superlattice of alternating (001) layers of rock-salt MgO and BeO, alternating layers 2 and 1 cation planes thick, mechanically free / r2SCAN+rVV10 (remark: not checked against measurements; the rock-salt cell is probably only metastable; functionals give different forms of the rock-salt cell) / total energy referenced to 0.667 NaCl-type MgO plus 0.333 wurtzite-type BeO: 392.6 meV per formula unit